DFT results

MgCdHfO4 (space group Imma, #74) by evGW@r2SCAN => calculated energy band gap 4.95 eV
Sc3CoGaAl2SnGe (space group Ima2, #46) by r2SCAN => atomic volume 17.8 Å³/atom
Ba3Al2In4 (space group C2/m, #12) by PET-OMAD-S (machine-learned potential) => Voigt–Reuss–Hill shear modulus 16.46 GPa, Hill Young's modulus EH 42.24 GPa, ν_VRH 0.283, longitudinal sound velocity vl (polycrystalline) 3.149 km/s, vt (polycrystal) 1.732 km/s, Debye temperature derived from elastic moduli 182.8 K
Rb3TaS4 (space group I-43m, #217) by SCAN => conduction-band effective mass 0.93 mₑ
ZrPdGe (space group P-6m2, #187) by LDA => average DOS within approximately ±0.2 eV of the Fermi level 0.464 states/eV per atom, Fermi velocity averaged over the Fermi surface 4.496 10⁵ m/s
Se (space group C2/c, #15) by r2SCAN+D3(BJ) (remark: doubtful: it relaxed to a cell whose proportions differ from the given one's by over 8%) => calculated energy band gap 0.82 eV [lab value: Se (trigonal): band gap 1.8 eV (300 K, direct)]
BaSr2CaTe4 (space group P2/m, #10) by PBEsol => atomic volume 36.5 Å³/atom
Pb6S5 (space group C2/m, #12) by PET-OMat-S (machine-learned potential) => atomic volume 28.2 Å³/atom
Mg2Zn2Se3Te (space group C2) by PET-OMAD-S (machine-learned potential) => bulk modulus B 49 GPa
Pt2NiGe (space group Fmmm, #69) by r2SCAN => ΔEf -0.33 eV per atom
Pb4SSeTe2 (space group P4/mmm, #123) by SevenNet-l3i5 (machine-learned potential) => C44 11.09 GPa, ν_VRH 0.286, longitudinal sound velocity vl (polycrystalline) 2.928 km/s, vt (polycrystal) 1.602 km/s, Debye temperature derived from elastic moduli 167.1 K
4H-SiC by LDA => C33 564.7 GPa, C44 163.6 GPa, ν_VRH 0.168, Vickers hardness (empirical model) 29.21 GPa, longitudinal sound velocity vl (polycrystalline) 12.21 km/s, vt (polycrystal) 7.713 km/s [lab value: C33 553 GPa (4H, 300 K), C44 169 GPa (hexagonal (4H, 6H), single crystal, one value given for both 4H and 6H), Poisson's ratio 0.14 (4H), Knoop hardness 24.47 GPa (4-layer polytype, ceramic, 300 g load, mixed 4H/6H, powder with 0.22 wt% O), longitudinal speed of sound 13.5 km/s (4H); SiC (phase not stated): transverse speed of sound 7.54 km/s (ceramic, armour-grade tile, density 3.152 g/cm3, ultrasonic)]